Within r²SCAN, the (011) surface of Zr3O3N2 in P-1 is found to have a surface energy γ of 1.0 J/m^2.